{"compound": "AgGaSnTe4", "space_group": "I-4", "method": "r2SCAN+rVV10 and r2SCAN", "Fröhlich polaron constant α of conduction electrons": 0.319, "Eb (electron polaron) [meV]": 5.7, "conduction-band polaron mass [m_0]": 0.40, "αh": 0.323, "polaronic binding energy of a hole [meV]": 5.8, "polaron-renormalised hole mass [m_0]": 0.43}
{"compound": "AgIn5S8", "space_group": "#111", "method": "r2SCAN+rVV10 and r2SCAN", "Fröhlich polaron constant α of conduction electrons": 0.766, "Eb (electron polaron) [meV]": 20, "conduction-band polaron mass [m_0]": 0.23, "αh": 2.57, "polaronic binding energy of a hole [meV]": 68, "polaron-renormalised hole mass [m_0]": 3.8}
{"compound": "Mg2TeSe", "space_group": "#122", "method": "r2SCAN+rVV10 and r2SCAN", "Fröhlich polaron constant α of conduction electrons": 0.602, "Eb (electron polaron) [meV]": 24, "conduction-band polaron mass [m_0]": 0.22, "αh": 1.47, "polaronic binding energy of a hole [meV]": 59, "average longitudinal optical (LO) phonon energy [meV]": 39}
{"compound": "CoSbS", "space_group": "Pbca", "method": "r2SCAN meta-GGA", "Fröhlich polaron constant α of conduction electrons": 0.333, "Eb (electron polaron) [meV]": 10, "conduction-band polaron mass [m_0]": 2.6, "average longitudinal optical (LO) phonon energy [meV]": 30}
{"compound": "Cd5(BO3)3Cl", "space_group": "#8", "method": "r2SCAN meta-GGA", "Fröhlich polaron constant α of conduction electrons": 2.50, "Eb (electron polaron) [meV]": 103, "conduction-band polaron mass [m_0]": 0.61, "αh": 9.88, "average longitudinal optical (LO) phonon energy [meV]": 40}
{"compound": "YI3", "space_group": "R-3", "method": "r2SCAN+rVV10 and r2SCAN", "Fröhlich polaron constant α of conduction electrons": 3.20, "Eb (electron polaron) [meV]": 69, "αh": 2.76, "polaronic binding energy of a hole [meV]": 59, "average longitudinal optical (LO) phonon energy [meV]": 21}
{"compound": "cubic perovskite BaZrO3", "method": "r2SCAN meta-GGA", "Fröhlich polaron constant α of conduction electrons": 2.28, "Eb (electron polaron) [meV]": 163, "conduction-band polaron mass [m_0]": 0.91, "αh": 4.01, "polaronic binding energy of a hole [meV]": 295, "polaron-renormalised hole mass [m_0]": 5.4}
{"compound": "SrCO3", "space_group": "P21/m", "method": "r2SCAN meta-GGA", "Fröhlich polaron constant α of conduction electrons": 5.25, "Eb (electron polaron) [meV]": 276, "αh": 6.84, "average longitudinal optical (LO) phonon energy [meV]": 49}
{"compound": "Bi(SO4)F", "space_group": "#12", "method": "r2SCAN meta-GGA", "Fröhlich polaron constant α of conduction electrons": 3.84, "Eb (electron polaron) [meV]": 198, "conduction-band polaron mass [m_0]": 2.0, "αh": 6.01, "average longitudinal optical (LO) phonon energy [meV]": 49}
{"compound": "beta-Ba3Y(BO3)3", "method": "r2SCAN meta-GGA", "Fröhlich polaron constant α of conduction electrons": 4.25, "Eb (electron polaron) [meV]": 229, "conduction-band polaron mass [m_0]": 3.7, "αh": 10.4, "average longitudinal optical (LO) phonon energy [meV]": 51}
{"compound": "bixbyite La2O3", "method": "r2SCAN meta-GGA", "Fröhlich polaron constant α of conduction electrons": 2.36, "Eb (electron polaron) [meV]": 156, "conduction-band polaron mass [m_0]": 1.1, "αh": 4.23, "polaronic binding energy of a hole [meV]": 288, "polaron-renormalised hole mass [m_0]": 6.2}
{"compound": "Ba2BiTaO6", "space_group": "#12", "method": "r2SCAN meta-GGA", "Fröhlich polaron constant α of conduction electrons": 1.99, "Eb (electron polaron) [meV]": 139, "conduction-band polaron mass [m_0]": 0.80, "average longitudinal optical (LO) phonon energy [meV]": 68}
{"compound": "Ag2ScAlTe4", "space_group": "#82", "method": "r2SCAN+rVV10 and r2SCAN", "Fröhlich polaron constant α of conduction electrons": 0.588, "Eb (electron polaron) [meV]": 15, "conduction-band polaron mass [m_0]": 0.82, "average longitudinal optical (LO) phonon energy [meV]": 26}
{"compound": "CsSmS2", "space_group": "#166", "method": "r2SCAN+rVV10 and r2SCAN", "Fröhlich polaron constant α of conduction electrons": 1.94, "Eb (electron polaron) [meV]": 65, "conduction-band polaron mass [m_0]": 0.73, "αh": 2.51, "polaronic binding energy of a hole [meV]": 84, "polaron-renormalised hole mass [m_0]": 1.5}
{"compound": "BiScO3", "space_group": "C2/c", "method": "r2SCAN meta-GGA", "Fröhlich polaron constant α of conduction electrons": 1.97, "Eb (electron polaron) [meV]": 111, "conduction-band polaron mass [m_0]": 0.79, "αh": 4.19, "polaronic binding energy of a hole [meV]": 242, "average longitudinal optical (LO) phonon energy [meV]": 55}
{"compound": "melilite-type Y2Be2SiO7", "method": "r2SCAN meta-GGA", "Fröhlich polaron constant α of conduction electrons": 2.42, "Eb (electron polaron) [meV]": 189, "conduction-band polaron mass [m_0]": 1.2, "average longitudinal optical (LO) phonon energy [meV]": 75}
{"compound": "CaWO4", "space_group": "#88", "method": "r2SCAN meta-GGA", "Fröhlich polaron constant α of conduction electrons": 5.32, "Eb (electron polaron) [meV]": 341, "αh": 4.86, "polaronic binding energy of a hole [meV]": 310, "average longitudinal optical (LO) phonon energy [meV]": 59}
{"compound": "AlSiTe", "space_group": "#166", "method": "r2SCAN+rVV10 and r2SCAN", "Fröhlich polaron constant α of conduction electrons": 0.246, "Eb (electron polaron) [meV]": 9.2, "conduction-band polaron mass [m_0]": 0.74, "αh": 0.205, "polaronic binding energy of a hole [meV]": 7.6, "polaron-renormalised hole mass [m_0]": 0.38}
{"compound": "K2CdO2", "space_group": "#60", "method": "r2SCAN meta-GGA", "Fröhlich polaron constant α of conduction electrons": 2.65, "Eb (electron polaron) [meV]": 99, "conduction-band polaron mass [m_0]": 0.71, "average longitudinal optical (LO) phonon energy [meV]": 36}
{"compound": "double perovskite Sr2CdTeO6", "method": "r2SCAN meta-GGA", "Fröhlich polaron constant α of conduction electrons": 1.97, "Eb (electron polaron) [meV]": 109, "conduction-band polaron mass [m_0]": 0.60, "αh": 5.52, "average longitudinal optical (LO) phonon energy [meV]": 54}
{"compound": "SrAlH5", "space_group": "#57", "method": "r2SCAN meta-GGA", "Fröhlich polaron constant α of conduction electrons": 1.79, "Eb (electron polaron) [meV]": 176, "conduction-band polaron mass [m_0]": 0.98, "αh": 1.68, "polaronic binding energy of a hole [meV]": 163, "polaron-renormalised hole mass [m_0]": 0.87}
{"compound": "Sr2PdPtO6", "space_group": "#148", "method": "r2SCAN meta-GGA", "Fröhlich polaron constant α of conduction electrons": 1.47, "Eb (electron polaron) [meV]": 38, "conduction-band polaron mass [m_0]": 3.6, "average longitudinal optical (LO) phonon energy [meV]": 25}
{"compound": "CsH3P2O7·H2O", "space_group": "#2", "method": "r2SCAN meta-GGA", "Fröhlich polaron constant α of conduction electrons": 3.73, "Eb (electron polaron) [meV]": 204, "conduction-band polaron mass [m_0]": 1.2, "αh": 21.3, "average longitudinal optical (LO) phonon energy [meV]": 52}
{"compound": "AgCoS2", "space_group": "#166", "method": "r2SCAN meta-GGA", "Fröhlich polaron constant α of conduction electrons": 0.039, "Eb (electron polaron) [meV]": 0.72, "conduction-band polaron mass [m_0]": 0.43, "αh": 0.092, "polaronic binding energy of a hole [meV]": 1.6, "polaron-renormalised hole mass [m_0]": 2.1}